DFT results

[DFT-PBE] cubic ordered Al₀.₇₅Ga₀.₂₅As (P4̄3m, #215), +3% isotropic strain within the (111) plane: hole eff. mass (directional harmonic avg.) = 0.154 m0, strain energy Es = 18.72 meV atom⁻¹, direction-averaged in-plane stress σip (positive for tension) = 4.034 GPa
[PBE+D3(BJ)] CdPTe3 (C2/m), -1.5% uniaxial strain along [100] (remark: doubtful: the gap is so narrow that the bands may be inverted): hole eff. mass (directional harmonic avg.) = 0.417 m0